{"formula": "monoclinic ZrO₂", "case": "Te_O, charge +1, spin 1/2, on the O site with 3 Zr at a mean 2.09 Å, about C1 symmetry, nucleus: O with 4 Zr at 2.09 to 2.38 Å, 2.87 Å from the atom with the most spin", "xc": "DD-PBE0 on HSE06 geometries", "remark": "this charge is never the stable one", "¹⁷O isotropic hyperfine coupling constant [MHz]": -8.38, "anisotropic ¹⁷O hyperfine coupling constant b (A∥ = a + 2b) [MHz]": -1.87, "¹⁷O quadrupolar coupling constant CQ [MHz]": -1.10, "N↑ − N↓ in the atom's Voronoi cell [electrons]": 0.014}
{"formula": "alpha-Al₂O₃", "case": "C_O-Y_Al pair, charge -1, spin 1/2, about C1 symmetry, nucleus: O with 4 Al at 1.85 to 2.04 Å, 2.66 Å from the atom with the most spin", "xc": "r2SCAN on HSE06 geometries", "remark": "in a test radical the isotropic part was over 25% off the all-electron value", "¹⁷O isotropic hyperfine coupling constant [MHz]": -22.8, "anisotropic ¹⁷O hyperfine coupling constant b (A∥ = a + 2b) [MHz]": -6.40}
{"formula": "monoclinic HfO2", "sg": "P21/c", "case": "W on Hf's site next to a vacancy of Hf, charge -1, spin 1/2, about C1 symmetry, nucleus: O with 4 Hf at 2.12 to 2.25 Å, 2.74 Å from the atom with the most spin", "xc": "PBEsol on HSE06 geometries", "remark": "this charge is never the stable one", "¹⁷O isotropic hyperfine coupling constant [MHz]": -2.02, "anisotropic ¹⁷O hyperfine coupling constant b (A∥ = a + 2b) [MHz]": -3.96, "¹⁷O quadrupolar coupling constant CQ [MHz]": -0.57, "N↑ − N↓ in the atom's Voronoi cell [electrons]": 0.023}
{"formula": "zircon-type HfSiO₄", "case": "F_O-P_Si pair, charge +1, spin 1/2, about Cs symmetry, nucleus: O with 1 Si at 1.65 Å and 2 Hf at 2.16 to 2.24 Å, 2.57 Å from the atom with the most spin", "xc": "DD-PBE0 on HSE06 geometries", "remark": "this charge is never the stable one", "¹⁷O isotropic hyperfine coupling constant [MHz]": -35.7, "anisotropic ¹⁷O hyperfine coupling constant b (A∥ = a + 2b) [MHz]": -10.2, "¹⁷O quadrupolar coupling constant CQ [MHz]": 3.16, "N↑ − N↓ in the atom's Voronoi cell [electrons]": 0.067}
{"formula": "ordered Hf₀.₅Zr₀.₅O₂", "sg": "Pc, #7", "case": "La_Hf-W_Hf pair, polar orthorhombic phase, Hf and Zr in alternate (001) planes, charge -1, spin 1, about C1 symmetry, nucleus: O with 2 Zr at 2.08 to 2.34 Å, 1 W at 2.12 Å, 1 Hf at 2.21 Å and 1 O at 2.39 Å, 2.12 Å from the atom with the most spin", "xc": "PBEsol on HSE06 geometries", "¹⁷O isotropic hyperfine coupling constant [MHz]": 1.06, "anisotropic ¹⁷O hyperfine coupling constant b (A∥ = a + 2b) [MHz]": 2.18, "¹⁷O quadrupolar coupling constant CQ [MHz]": -2.85, "N↑ − N↓ in the atom's Voronoi cell [electrons]": 0.053}
{"formula": "ZnO", "case": "Ag_Zn-v_Zn pair, charge +1, spin 1, about C1 symmetry, nucleus: O with 1 Ag at 1.89 Å and 2 Zn at 1.92 to 1.93 Å, 3.67 Å from the atom with the most spin", "xc": "HSE06", "remark": "the ground state is unsure", "¹⁷O isotropic hyperfine coupling constant [MHz]": 0.44, "anisotropic ¹⁷O hyperfine coupling constant b (A∥ = a + 2b) [MHz]": 6.50, "¹⁷O quadrupolar coupling constant CQ [MHz]": -10.1, "EFG asymmetry parameter η": 0.60, "N↑ − N↓ in the atom's Voronoi cell [electrons]": -0.014, "net p-electron spin within the atom's projector augmented-wave sphere [electrons]": -0.011}